Calculated properties

InSbTe3 (space group Cc) / PET-OMat-S (machine-learned potential) / volume 38.5 A^3/atom
full-Heusler LiPd2Ge, (110) face, 8.5 Å thin film / r2SCAN meta-GGA / vacuum work function 4.27 eV